{"formula": "SnPt2Se6", "sg": "C2/m", "case": "+1% uniaxial strain along [010]", "xc": "r²SCAN+D3(BJ)", "longest distance from Pt to its first shell of neighbours [Å]": 2.525, "mean transverse strain [%]": -0.320}
{"formula": "orthorhombic Pt₃Ti₃Ge₂Si", "sg": "Imm2, No. 44", "case": "-1.6% isotropic strain within the (001) plane", "xc": "r²SCAN", "longest distance from Pt to its first shell of neighbours [Å]": 2.600, "strain normal to the (001) plane [%]": 1.984}
{"formula": "orthorhombic Ni₃Pt₂CoFe₂", "sg": "Pmmm, No. 47", "case": "-1.5% uniaxial strain parallel to [100]", "xc": "PBEsol", "longest distance from Pt to its first shell of neighbours [Å]": 2.598, "mean transverse strain [%]": 0.537}
{"formula": "orthorhombic Al₄Pt₂WTi", "sg": "Pmm2, No. 25", "xc": "r²SCAN", "longest distance from Pt to its first shell of neighbours [Å]": 2.857}
{"formula": "TiPtTe4", "sg": "P2/m", "case": "at 0.5 GPa", "xc": "r²SCAN+D3(BJ)", "longest distance from Pt to its first shell of neighbours [Å]": 2.742, "change in volume [%]": -1.428}
{"formula": "orthorhombic PtNa₂S₂", "sg": "Immm, No. 71", "case": "-1.6% uniaxial strain parallel to [010]", "xc": "HSE06", "longest distance from Pt to its first shell of neighbours [Å]": 2.346, "mean transverse strain [%]": 0.267}
{"formula": "ZrPtS4", "sg": "P2/m", "case": "+0.5% uniaxial strain along [001]", "xc": "r²SCAN+D3(BJ)", "longest distance from Pt to its first shell of neighbours [Å]": 2.437, "mean transverse strain [%]": -0.109}
{"formula": "monoclinic Pt₅Ir", "sg": "C2/m, No. 12", "case": "external pressure of 16 GPa", "xc": "r²SCAN", "longest distance from Pt to its first shell of neighbours [Å]": 2.773, "change in volume [%]": -4.781}